Simulation summary

## MoRu3 (#194), (0001) surface, 12.9 Å thick film
DFT-PBE results
surface energy: 2.4 J/m²

## Ga2AlP3 (#119), (100) surface, 7.7 Å thick film
DFT-PBEsol results
surface energy: 0.9 J/m²

## CuAuTe (#63), (010) surface, 17.7 Å thick film
MACE-MPA-0 (machine-learned potential) results
surface energy: 0.2 J/m²

## FeCoPd (#107), (100) surface, 7.0 Å thick film
AM05 results
remark: doubtful: it includes the strain energy of another functional's geometry
surface energy: 2.4 J/m²

## Al5P2As3 (I-4m2), (100) surface, 5.9 Å film
DFT-PBEsol results
surface energy: 0.9 J/m²

## TaO2 (tantalum dioxide) (#141), (110) surface, 5.7 Å thick film
DFT-PBEsol results
surface energy: 2.1 J/m²

## ordered PdGe0.5Si0.5 (#31), (100) surface, 3.5 Å thick film
DFT-PBE results
remark: doubtful: it includes the strain energy of another functional's geometry
surface energy: 1.1 J/m²

## InPb (#166), (11-20) surface, 3.5 Å thick film
RPBE results
remark: doubtful: it includes the strain energy of another functional's geometry
surface energy: 0.3 J/m²

## pyrite iridium dioxide, (110) surface, 5.2 Å thick film
DFT-PBEsol results
remark: doubtful: the cells may differ in a second way, such as a distortion that only some of them made, so their differences needn't come from the stated change
surface energy: 2.1 J/m²

## InSb3Se2Te4 (#8), (010) surface, 4.2 Å thick film
DFT-PBE results
surface energy: 0.1 J/m²

## corundum-type indium sesquioxide (#167), (0001) surface, 9.7 Å thick film
DFT-PBEsol results
surface energy: 1.2 J/m²

## Nb2AlC MAX phase, (11-20) surface, 4.7 Å thick film
DFT-PBEsol results
remark: doubtful: it includes the strain energy of another functional's geometry
surface energy: 2.9 J/m²

## metacinnabar (mercuric sulfide), (110) surface, 6.2 Å thick film
PET-MAD-S 1.6 (machine-learned potential) results
surface energy: 0.3 J/m²

## hcp Cu (P63/mmc), (0001) surface, 6.2 Å film
EAM (force field) results
surface energy: 1.2 J/m²
experiment: Cu (Fm-3m): mean surface energy 1.65 J/m² (solid-vapour)

## Ag2CuSn (#6), (010) surface, 20.6 Å thick film
optB88-vdW results
remark: doubtful: it includes the strain energy of another functional's geometry
surface energy: 0.6 J/m²

## CdHgSSe (P3m1), (11-20) surface, 6.5 Å film
DFT-PBEsol results
remark: doubtful: it includes the strain energy of another functional's geometry
surface energy: 0.3 J/m²

## FePtNi (#156), (11-20) surface, 4.0 Å thick film
EAM (force field) results
surface energy: 2.5 J/m²

## Al2CO (aluminum monoxycarbide) (#46), (100) surface, 7.9 Å thick film
PBEsol+D3(BJ) results
remark: doubtful: it includes the strain energy of another functional's geometry
surface energy: 2.1 J/m²

## B2 ScAg, (110) surface, 12.0 Å thick film
r2SCAN+rVV10 results
remark: doubtful: it includes the strain energy of another functional's geometry
surface energy: 1.4 J/m²

## cubic magnesium stannide, (110) surface, 9.5 Å thick film
PET-OMAD-S (machine-learned potential) results
surface energy: 0.6 J/m²

## CdHgS2 (P3m1), (11-20) surface, 8.4 Å film
DFT-PBE results
surface energy: 0.2 J/m²

## PdSeS (#14), (001) surface, 5.7 Å thick film
DFT-PBEsol results
surface energy: 0.7 J/m²

## HfTiO4 (P21), (001) surface, 10.2 Å film
SevenNet-l3i5+D3(BJ) (machine-learned potential) results
surface energy: 2.7 J/m²

## MoGaSi (#153), (0001) surface, 8.8 Å thick film
RPBE results
remark: doubtful: it includes the strain energy of another functional's geometry
surface energy: 1.8 J/m²